Simulation summary

HSE06@PBE predicts that zinc-blende AlAs [F-43m] (+1% biaxial strain in the (111) plane) has a theoretical VBM–CBM gap of 2.08 eV. When unstrained AlAs (cubic, F-43m) is measured, the band gap is 2.16 eV (indirect).
PBEsol+D3 gives CaSe2 [I4/mmm] (+3% uniaxial strain along [001], other dimensions held) an E(ε) − E(0) of 3.218 meV/atom and a uniaxial tensile stress (negative in compression) of 1.367 GPa.
SevenNet-0 (machine-learned potential) predicts that Ga2In3P2As3 [R3m] has a formation enthalpy of -0.26 eV per atom.
DFT-PBEsol gives Lu2YLaO6 [Pm] (-1% uniaxial strain along [100]) (remark: doubtful) an orientationally averaged effective hole mass (harmonic average) of 1.095 m₀.
DFT-PBE predicts that a 2D sheet of Mo3WS8 has an electron band mass of 0.41 m₀.
DFT-r2SCAN gives AlScO3 [Imma] (on the lattice of LuAlO3) an average distance from each atom to its closest neighbor of 1.953 Å and an average of the 5 shortest interatomic distances from the Sc site of 2.165 Å.
EAM (force field) gives Cu2AgNi [R-3m] an elastic constant C44 of 27.22 GPa, a Poisson's ratio ν_H in the Hill approximation of 0.382, a polycrystalline longitudinal sound velocity of 4.107 km/s, a polycrystalline shear wave velocity of 1.793 km/s and an elastic Debye temperature θ_D of 254.1 K.
DFT-PBE gives Zn3Cd3C2Se2 [Cmm2] (on the lattice of Cd3Zn3C2Te2) an average distance from each atom to its closest neighbor of 2.318 Å and an average of the 4 shortest interatomic distances from the Se site of 2.795 Å.